Calculated properties

Formula & Space group & Case & Theory & Remark & Result & lab value \\
\hline
F6 Mn2 Sr1 & P$\bar{3}$1m, No. 162 & - & HSE06 & - & calculated largest eigenvalue gap in the neighborhood of the Fermi level 4.630 eV; calculated ε(lowest unoccupied) − ε(highest occupied) 4.630 eV; highest spin magnetic moment among all atomic sites 4.462 Bohr magnetons & - \\
LiNbO3-type ZnGeO$_3$ & R3c, No. 161 & - & HISS & - & calculated largest eigenvalue gap in the neighborhood of the Fermi level 5.116 eV; calculated ε(lowest unoccupied) − ε(highest occupied) 5.116 eV & - \\
CdSnP$_2$ chalcopyrite & - & nickel-on-tin substitution, 1/8 substitution & r2SCAN+rVV10 & - & calculated largest eigenvalue gap in the neighborhood of the Fermi level 0.455 eV; calculated ε(lowest unoccupied) − ε(highest occupied) 0.000 eV & undoped CdSnP2 (chalcopyrite, I-42d): band gap 1.17 eV (298 K, direct) \\
Al1 Lu2 Nb1 O7 & Cm, No. 8 & neutral vacancy on the oxygen sublattice (site 3 of 5), 33-atom host supercell & r2SCAN+D3(BJ) & - & calculated largest eigenvalue gap in the neighborhood of the Fermi level 2.108 eV; calculated ε(lowest unoccupied) − ε(highest occupied) 2.108 eV & - \\
Cs2 Sb1 Tl1 & P2$_1$/m, No. 11 & indium-on-thallium substitution, x_In = 12.5% & HISS & - & calculated largest eigenvalue gap in the neighborhood of the Fermi level 0.906 eV; calculated ε(lowest unoccupied) − ε(highest occupied) 0.906 eV & - \\
Cs1 Ga1 Se2 & C2/c, No. 15 & - & PBEsol & - & calculated largest eigenvalue gap in the neighborhood of the Fermi level 2.462 eV; calculated ε(lowest unoccupied) − ε(highest occupied) 2.462 eV & - \\
O2 Si1 & C2/m, No. 12 & lithium-on-silicon substitution (site 1 of 2), 1/12 substitution & HSE06 & - & calculated largest eigenvalue gap in the neighborhood of the Fermi level 3.863 eV; calculated ε(lowest unoccupied) − ε(highest occupied) 0.985 eV; M$_{tot}$ per cell 1 Bohr magnetons; highest spin magnetic moment among all atomic sites 0.329 Bohr magnetons & undoped O2 Si1 (quartz, P3121): band gap 9.0 eV (approximate) \\
karrooite (MgTi$_2$O$_5$) & - & copper-on-titanium substitution, x_Cu = 12.5% & PBE0 & doubtful & calculated largest eigenvalue gap in the neighborhood of the Fermi level 2.371 eV & undoped MgTi2O5 (Cmcm): band gap 3.6 eV (298 K) \\